H₂MnO₂, two-dimensional structure, +2% biaxial strain in its plane
functional: PBE+D2
magnetic moment: 1.00 μB/atom

rhombohedral Cs₂TlMnF₆ [R-3m, #166]
functional: DFT-r2SCAN
magnetic moment: 0.40 μB/atom

tetragonal Sr₂RuNbO₆ [P4/mmm, #123], at 1.5 GPa
functional: DFT-r2SCAN
magnetic moment: 0.10 μB/atom

tetragonal Ba₅Fe₂RuO₁₀ [I4/mmm, #139]
functional: PBE+U
magnetic moment: 0.06 μB/atom

tetragonal SrCaFe₂O₄ [I4/mmm, #139]
functional: PBE+U
magnetic moment: 1.00 μB/atom

SrMn2As2 [P-3m1]
functional: DFT-r2SCAN
magnetic moment: 0.00 μB/atom

BaCaMn2O6 [P4/mmm]
functional: DFT-r2SCAN
remark: not the ground state
magnetic moment: 0.61 μB/atom

cubic Mn₃Si [Fm-3m, #225]
functional: LDA (VWN)
magnetic moment: 0.30 μB/atom